{"formula": "Σ29 symmetric tilt GB with boundary plane (520) and rotation axis [001] in face-centred cubic Al", "xc": "RPBE", "remark": "the same calculation in r2SCAN missed its lab check", "grain-boundary energy, γGB [J m⁻²]": 0.515}
{"formula": "twin boundary on the (32-51) plane of hcp Ru", "xc": "r²SCAN", "remark": "this method missed its lab check", "grain-boundary energy γGB [J m⁻²]": 2.02, "Vxs/A [Å]": 0.28}
{"formula": "Σ17 (530)/[001] symmetric tilt GB in a bcc Mo bicrystal", "xc": "PBEsol", "remark": "the same calculation in r2SCAN missed its lab check", "grain-boundary energy, γGB [J m⁻²]": 1.990}
{"formula": "Σ37 (610)[001] symmetric tilt grain boundary in fcc Ir", "xc": "r²SCAN", "remark": "this method missed its lab check", "grain-boundary energy γGB [J m⁻²]": 1.894, "Vxs/A [Å]": 0.37}